Within SevenNet-0 (machine-learned potential), S substituting for Se in Zr2As3Se (P4mm) (1 in 4) is found to have a substitution energy E_sub of -0.2 eV. Within LDA, the (10-10) surface of VMoN2 (P-3m1) (9.6 Å film) is found to have a vacuum work function of 4.6 eV. The Zn_{As}^{×} defect (8-fold site) in Zn4KAs3 (P4/mmm) (32-atom simulation cell, with respect to the elemental phases) was studied in PBEsol, where its energy of formation equals 0.8 eV. Within PBE, HfAlN2F (P-6m2) is found to have an E_form of -1.6 eV per atom.